First-principles data

1. wurtzite AlN, platinum at the aluminum position, charge +1, spin 1, about C3v symmetry, nucleus: N with 3 Al at 1.88 to 1.91 Å and 1 Pt at 2.05 Å, 2.05 Å from the atom with the most spin, mean of 3 alike: hybrid DFT (HSE06) p contribution to the site's PAW-sphere spin magnetisation 0.184 electrons